First-principles data

Compound, Space group, Case, Method, Remark, Result
TaSe2, P-6m2, -, rVV10, -, average DOS within approximately ±0.4 eV of the Fermi level 0.690 states/eV per atom
hafnium titanium carbide (Hf₅Ti₂C₇), No. 2, "sodium substituting for hafnium (site 3 of 3), 1 out of 10", r²SCAN, -, average DOS within approximately ±0.4 eV of the Fermi level 0.256 states/eV per atom
Pt2SSe3, P21/m, -, DFT-LDA, -, average DOS within approximately ±0.4 eV of the Fermi level 0.219 states/eV per atom
FeCo₅Ni₁₂ intermetallic, No. 65, "neutral vacant cobalt site (site 3 of 3), 36-atom supercell", GGA-PBEsol, -, average DOS within approximately ±0.4 eV of the Fermi level 1.155 states/eV per atom; spin polarization P close to the Fermi level -60.49 %; net magnetic moment of the simulation cell (spin only) 35.93 μ_B; maximum local spin moment 2.769 μ_B
ZrPtAl, P-62m, -, rev-vdW-DF2, "doubtful: the cells may differ in a second way, such as a distortion that only some of them made, so their differences needn't come from the stated change", average DOS within approximately ±0.4 eV of the Fermi level 0.617 states/eV per atom
LaY₂Ga₆ intermetallic, No. 162, "neutral lanthanum antisite on the yttrium site, 27-atom supercell", HSE12s, -, average DOS within approximately ±0.4 eV of the Fermi level 0.371 states/eV per atom
A15 Nb3Al, Pm-3n, -, WC, -, average DOS within approximately ±0.4 eV of the Fermi level 1.311 states/eV per atom
manganese cobalt iridium silicide (Mn₃CoIr₂Si₆), No. 12, -, r²SCAN, -, average DOS within approximately ±0.4 eV of the Fermi level 0.255 states/eV per atom; isotropic shear modulus μ (Hill approximation) 90.50 GPa; aggregate Young's modulus Y (VRH) 243.6 GPa; ΔE_mix vs. P4/mmm MnCoSi₂ and P4/mmm MnIrSi₂ 12.71 meV atom⁻¹; Hill-averaged Poisson ratio 0.346; longitudinal sound speed in the polycrystalline material 6.375 km s⁻¹
niobium vanadium boride (NbV₂B₆), No. 166, -, rSCAN, -, average DOS within approximately ±0.4 eV of the Fermi level 0.426 states/eV per atom
iron tin carbide (Fe₃SnC), No. 221, "lead substituting for tin, 1 out of 8", GGA-PBEsol, -, average DOS within approximately ±0.4 eV of the Fermi level 1.108 states/eV per atom; spin polarization P close to the Fermi level -0.14 %; net magnetic moment of the simulation cell (spin only) 0.262 μ_B; maximum local spin moment 0.244 μ_B
ordered Ti₂Sn₀.₅Si₀.₅N, No. 187, "chlorine substituting for nitrogen, 1 out of 8", HSE, -, average DOS within approximately ±0.4 eV of the Fermi level 0.490 states/eV per atom
La₃Au₂Ag₃ intermetallic, No. 189, "neutral hydrogen interstitial defect, 24-atom supercell", GGA-PBEsol, -, average DOS within approximately ±0.4 eV of the Fermi level 0.691 states/eV per atom
Sn3Ge3Si, Cm, "N substituting for Ge (site 3 of 6), 16.7% N", HSE12+SOC, -, average DOS within approximately ±0.4 eV of the Fermi level 0.107 states/eV per atom
Mg4CuGa, I422, "Ag substituting for Mg, 1 in 16", GGA-PBEsol, -, average DOS within approximately ±0.4 eV of the Fermi level 0.368 states/eV per atom
titanium molybdenum tantalum sulfide (TiMo₂TaS₈), No. 187, -, r2SCAN+rVV10, -, average DOS within approximately ±0.4 eV of the Fermi level 0.293 states/eV per atom
Sr₅Ag₂In intermetallic, No. 69, "sodium substituting for strontium (9-fold site), 1 out of 20", r²SCAN, -, average DOS within approximately ±0.4 eV of the Fermi level 0.680 states/eV per atom
YMn₄Al₈ intermetallic, No. 139, "neutral yttrium antisite on the aluminum site (12-fold site), 26-atom supercell", TM, -, average DOS within approximately ±0.4 eV of the Fermi level 0.681 states/eV per atom
Ti3FeAl3Si2, P31m, "Ga substituting for Si, 1 in 6", rMS-RPBEl, -, average DOS within approximately ±0.4 eV of the Fermi level 0.660 states/eV per atom
ordered NbRhAs₀.₇₅P₀.₂₅, No. 6, -, GGA-PBEsol, -, average DOS within approximately ±0.4 eV of the Fermi level 0.665 states/eV per atom; isotropic shear modulus μ (Hill approximation) 81.11 GPa; aggregate Young's modulus Y (VRH) 217.9 GPa; Γ-point frequency of the computational cell's topmost phonon branch 381.1 1/cm; ΔE_mix vs. Pnma NbRhP and Pnma NbRhAs 1.353 meV atom⁻¹; Hill-averaged Poisson ratio 0.343
calcium platinum silicide (Ca₂Pt₆Si₃), No. 157, "neutral silicon antisite on the platinum site (10-fold site), 33-atom supercell", GGA-PBEsol, -, average DOS within approximately ±0.4 eV of the Fermi level 0.426 states/eV per atom
hafnium ruthenium germanide (HfRu₂Ge), No. 225, -, r2SCAN+rVV10, -, average DOS within approximately ±0.4 eV of the Fermi level 0.169 states/eV per atom
CoGaSn intermetallic, No. 46, -, GGA-PBEsol, -, average DOS within approximately ±0.4 eV of the Fermi level 0.776 states/eV per atom
FeCoAs, P31m, "Mn substituting for Co, 1 in 9", DFT-LDA, -, average DOS within approximately ±0.4 eV of the Fermi level 1.004 states/eV per atom; spin polarization P close to the Fermi level -56.62 %; net magnetic moment of the simulation cell (spin only) 22.37 μ_B; maximum local spin moment 2.255 μ_B
Fe8Ni2InGa3, Pm, -, GGA-PBEsol, -, average DOS within approximately ±0.4 eV of the Fermi level 0.589 states/eV per atom; spin polarization P close to the Fermi level -2.87 %; maximum local spin moment 2.280 μ_B; ΔE_mix vs. R3̄m Fe₄NiGa₂ and R3̄m Fe₄NiIn₂ 15.48 meV atom⁻¹